Simulation summary

Within optB88-vdW//PBE0-D3(BJ), the gas-phase reaction Al(N(CH3)2)2I → Al(N(CH3)2)2 + I (remark: not checked against measurements) is found to have a molar enthalpy of reaction at 298 K of 336.7 kJ mol⁻¹.
Li-site Fe at the (11-20) 180° domain boundary in R3c LiNbO3 (the Y wall, charge +2, defect at (0.25, 0.25, 0.25) of the non-polar parent's rhombohedral cell, one defect per 82 Å² of wall) was studied in PBEsol on r2SCAN+rVV10 geometries (remark: not checked against measurements; uncorrected for its images' field, which can attract the wall), where its domain-wall binding energy of the defect (positive = bound) equals 0.035 eV and its abs(E_domain 1 − E_domain 2) of the defect equals 0.001 eV.
Within LDA, brookite TiO2 with 1 Al for Ti and 1 V for Ti in 8 formula units (lowest arrangement found, stress-free) (remark: the same calculation in r2SCAN+rVV10 missed its lab check; these methods wrongly put other TiO2 phases below rutile; the brookite cell's phonons weren't tested) is found to have an energy difference ΔE relative to the rutile structure of -22.5 meV per formula unit.
Within PBEsol ΔSCF on r2SCAN+rVV10 geometries, a surface Ti atom (bonded to 5 N, and to F of the adsorbate; 0.1 Å above the adsorbate-free surface's top heavy atom) beside reacted hexafluoroacetylacetone (enol) (split into C5H2F5O2 (on Ti) and F (on Ti)) on bare TiN(100) (coverage 0.86 per nm²) (remark: its lab check passed, but had no case like this; other products may be lower) is found to have a Ti 2p3/2 chemical shift referenced to the substrate's own Ti 2p3/2 line of 0.77 eV.
Within rev-vdW-DF2, the transition-state structure for H diffusing into the Cu(111) slab (2.0 H atoms/nm², between its most stable site on the surface and that up to 2.15 Å deep) is found to have a signed vertical distance of H above the clean slab's top atoms of -0.38 Å, a distance from the hydrogen atom to its nearest copper neighbor of 1.64 Å and a Bader net atomic charge Q(H) of -0.24 e.
the CN adlayer on the Si-terminated HfSi(210) surface (b < c < a) (1.07 nm² cell) was studied in rev-vdW-DF2 (remark: the surface itself rearranges; at best metastable in rev-vdW-DF2), where its work function at an adsorbate density of 9.4 nm⁻² equals 7.16 eV and its mean net charge per adsorbate from Bader analysis, coverage 9.4 per nm² equals -1.06 e.
Within rev-vdW-DF2, a bilayer of MoSSe (S-Mo-Se from the bottom) on MoSSe (Se-Mo-S from the bottom) midway between AbA BcB and AbA CaC stacking (sites lettered from the bottom, anions in capitals, in an applied vertical field D/ε0, positive upward, atoms held fixed) (remark: not checked against measurements) is found to have a ΔE_tot w.r.t. AbA BcB stacking at an applied E-field of -2 V/nm of 18.47 meV per unit cell, a ΔE_tot w.r.t. AbA BcB stacking at an applied E-field of -1 V/nm of 18.11 meV per unit cell, a ΔE_tot w.r.t. AbA BcB stacking at an applied E-field of -0.4 V/nm of 17.89 meV per unit cell, a ΔE_tot w.r.t. AbA BcB stacking at an applied E-field of 0 V/nm of 17.74 meV per unit cell, a ΔE_tot w.r.t. AbA BcB stacking at an applied E-field of 0.4 V/nm of 17.59 meV per unit cell and a ΔE_tot w.r.t. AbA BcB stacking at an applied E-field of 1 V/nm of 17.36 meV per unit cell.
Within RPBE on rescaled r2SCAN geometries, a free-standing 0.67 nm thick (110) film of Rh [Fm-3m] (5 atomic layers, with 9.8 N atoms/nm² adsorbed in an ordered layer on the top face, 300 K, current along [001]) (remark: not checked against measurements; functionals differ widely on its moments) is found to have a ballistic conductance per unit width at E − EF = -0.2 eV of 8.42 G₀/nm, a ballistic conductance per unit width at E − EF = -0.1 eV of 9.99 G₀/nm, a ballistic conductance per unit width at E − EF = +0.1 eV of 11.0 G₀/nm and a ballistic conductance per unit width at E − EF = +0.2 eV of 9.58 G₀/nm.